First-principles data

In experiments on ZnCaF4 (I41/a), the refractive index is 1.455 (at 589 nm, least principal value).
Task: estimate the r²SCAN shifted to the HSE06 gap result for ZnCaF4 (space group Cmc21, #36).
Answer: static refractive index n(0) 1.47, ε_inf 2.16, real refractive index (589 nm) 1.48, long-wavelength birefringence 0.014, birefringence Δn at 589 nm 0.015 and reciprocal dispersive power 94

Task: estimate the r²SCAN+rVV10 shifted to the HSE06 gap result for GaBi2Se4Cl (space group C2/m, #12).
Answer: static refractive index n(0) 3.35, ε_inf 11.2, real refractive index (589 nm) 4.09, long-wavelength birefringence 0.296, birefringence Δn at 589 nm 0.532 and photon energy at which the direct absorption coefficient reaches 1 μm⁻¹ 1.87 eV

Task: estimate the r²SCAN shifted to the HSE06 gap result for RuO5P (space group C2/c, #15).
Answer: static refractive index n(0) 2.76, ε_inf 7.60, real refractive index (589 nm) 3.65, long-wavelength birefringence 1.158, birefringence Δn at 589 nm 2.144 and photon energy at which the direct absorption coefficient reaches 1 μm⁻¹ 1.82 eV

Task: estimate the r²SCAN shifted to the HSE06 gap + spin-orbit coupling result for BiK2RbBr6 (space group R3, #146).
Answer: static refractive index n(0) 1.85, ε_inf 3.42, real refractive index (589 nm) 1.95, long-wavelength birefringence 0.004, birefringence Δn at 589 nm 0.003 and reciprocal dispersive power 10

Task: estimate the r²SCAN+rVV10 shifted to the HSE06 gap result for C16H19N2Sb (space group P-1, #2).
Answer: static refractive index n(0) 1.87, ε_inf 3.49, real refractive index (589 nm) 1.94, long-wavelength birefringence 0.211, birefringence Δn at 589 nm 0.253 and reciprocal dispersive power 12

Task: estimate the r²SCAN shifted to the HSE06 gap result for ScSrBS4 (space group P21/m, #11).
Answer: static refractive index n(0) 2.41, ε_inf 5.83, real refractive index (589 nm) 2.55, long-wavelength birefringence 0.084, birefringence Δn at 589 nm 0.112 and photon energy at which the direct absorption coefficient reaches 1 μm⁻¹ 2.84 eV

Task: estimate the r²SCAN+rVV10 shifted to the HSE06 gap result for PdPtCl6 (space group C2/m).
Answer: static refractive index n(0) 2.58, ε_inf 6.65, real refractive index (589 nm) 3.11, long-wavelength birefringence 0.404, birefringence Δn at 589 nm 0.878 and photon energy at which the direct absorption coefficient reaches 1 μm⁻¹ 2.14 eV

Q: What does r²SCAN+U shifted to the HSE06 gap give for Co3Ag2F8 (space group C2/m, #12)?
A: The static refractive index n(0) is 1.60, the ε_inf is 2.55, the real refractive index (589 nm) is 1.62, the long-wavelength birefringence is 0.030, the birefringence Δn at 589 nm is 0.032 and the reciprocal dispersive power is 40.

Task: estimate the r²SCAN+rVV10 shifted to the HSE06 gap result for SnP2Se6 (space group R3).
Answer: static refractive index n(0) 2.91, ε_inf 8.47, real refractive index (589 nm) 3.40, long-wavelength birefringence 0.387, birefringence Δn at 589 nm 0.455 and photon energy at which the direct absorption coefficient reaches 1 μm⁻¹ 1.64 eV

Q: What does r²SCAN shifted to the HSE06 gap give for MnLi2GeSe4 (space group Pmn21, #31)?
A: The static refractive index n(0) is 2.30, the ε_inf is 5.28, the real refractive index (589 nm) is 2.46, the long-wavelength birefringence is 0.033, the birefringence Δn at 589 nm is 0.063 and the photon energy at which the direct absorption coefficient reaches 1 μm⁻¹ is 2.69 eV.

Task: estimate the r²SCAN+rVV10 shifted to the HSE06 gap result for BiCdSr2Sb (space group Cmc21, #36).
Answer: static refractive index n(0) 3.38, ε_inf 11.4, real refractive index (589 nm) 4.15, long-wavelength birefringence 0.145, birefringence Δn at 589 nm 0.454 and photon energy at which the direct absorption coefficient reaches 1 μm⁻¹ 0.84 eV

Q: What does r²SCAN shifted to the HSE06 gap give for KZnNpO5 (space group C2/c)?
A: The static refractive index n(0) is 2.05, the ε_inf is 4.21, the real refractive index (589 nm) is 2.14, the long-wavelength birefringence is 0.034, the birefringence Δn at 589 nm is 0.035 and the reciprocal dispersive power is 14.

Task: estimate the r²SCAN+U shifted to the HSE06 gap result for CrMgLiF6 (space group P-31c, #163).
Answer: static refractive index n(0) 1.48, ε_inf 2.20, real refractive index (589 nm) 1.49, long-wavelength birefringence 0.017, birefringence Δn at 589 nm 0.018 and reciprocal dispersive power 79

Q: What does r²SCAN+U shifted to the HSE06 gap give for vanadium(III) oxyfluoride (VOF) (space group Pnma, #62)?
A: The static refractive index n(0) is 2.00, the ε_inf is 4.01, the real refractive index (589 nm) is 2.06, the long-wavelength birefringence is 0.102, the birefringence Δn at 589 nm is 0.117 and the reciprocal dispersive power is 23.

Q: What does r²SCAN+rVV10 shifted to the HSE06 gap give for Ba2ScInS5 (space group Cmc21)?
A: The static refractive index n(0) is 2.35, the ε_inf is 5.54, the real refractive index (589 nm) is 2.49, the long-wavelength birefringence is 0.038, the birefringence Δn at 589 nm is 0.053 and the reciprocal dispersive power is 13.

Task: estimate the r²SCAN+rVV10 shifted to the HSE06 gap result for NiK4As2 (space group R-3m, #166).
Answer: static refractive index n(0) 2.27, ε_inf 5.14, real refractive index (589 nm) 2.60, long-wavelength birefringence 0.669, birefringence Δn at 589 nm 2.039 and photon energy at which the direct absorption coefficient reaches 1 μm⁻¹ 1.77 eV

In the lab, H3BO3 (P-1) shows a refractive index of 1.462 (triclinic, at 589 nm, greatest principal value, 298 K) and a size of the birefringence of 0.119 (sassolite).
Q: What does r²SCAN+rVV10 shifted to the HSE06 gap give for triclinic orthoboric acid (space group P-1, #2)?
A: The static refractive index n(0) is 1.47, the ε_inf is 2.15, the real refractive index (589 nm) is 1.47, the long-wavelength birefringence is 0.127, the birefringence Δn at 589 nm is 0.129 and the reciprocal dispersive power is 93.

Task: estimate the r²SCAN+rVV10 shifted to the HSE06 gap result for Sn2AgRbBr6 (space group R3, #146).
Answer: static refractive index n(0) 2.16, ε_inf 4.68, real refractive index (589 nm) 2.35, long-wavelength birefringence 0.005, birefringence Δn at 589 nm 0.011 and photon energy at which the direct absorption coefficient reaches 1 μm⁻¹ 2.67 eV

Q: What does r²SCAN shifted to the HSE06 gap give for KYbC2O6 (space group C2/c, #15)?
A: The static refractive index n(0) is 1.62, the ε_inf is 2.63, the real refractive index (589 nm) is 1.64, the long-wavelength birefringence is 0.134, the birefringence Δn at 589 nm is 0.148 and the reciprocal dispersive power is 39.

Task: estimate the r²SCAN shifted to the HSE06 gap result for PtNaRbH6 (space group P312, #149).
Answer: static refractive index n(0) 1.71, ε_inf 2.94, real refractive index (589 nm) 1.75, long-wavelength birefringence 0.010, birefringence Δn at 589 nm 0.012 and reciprocal dispersive power 26

Measurements on TbPO4 (I41/amd) find a refractive index of 1.677 (at 589 nm, in the basal plane).
Task: estimate the r²SCAN shifted to the HSE06 gap result for monazite terbium orthophosphate.
Answer: static refractive index n(0) 1.78, ε_inf 3.16, real refractive index (589 nm) 1.79, long-wavelength birefringence 0.048, birefringence Δn at 589 nm 0.050 and reciprocal dispersive power 71

Task: estimate the r²SCAN shifted to the HSE06 gap result for TiAg3Y3S8 (space group R-3m, #166).
Answer: static refractive index n(0) 2.65, ε_inf 7.01, real refractive index (589 nm) 3.26, long-wavelength birefringence 0.088, birefringence Δn at 589 nm 0.198 and photon energy at which the direct absorption coefficient reaches 1 μm⁻¹ 1.98 eV

Q: What does r²SCAN shifted to the HSE06 gap give for AgFr3F4 (space group Immm, #71)?
A: The static refractive index n(0) is 1.62, the ε_inf is 2.64, the real refractive index (589 nm) is 1.64, the long-wavelength birefringence is 0.018, the birefringence Δn at 589 nm is 0.019 and the reciprocal dispersive power is 54.

Q: What does r²SCAN shifted to the HSE06 gap give for In2PbRb2O6 (space group C2/m, #12)?
A: The static refractive index n(0) is 1.90, the ε_inf is 3.59, the real refractive index (589 nm) is 1.95, the long-wavelength birefringence is 0.106, the birefringence Δn at 589 nm is 0.116 and the reciprocal dispersive power is 20.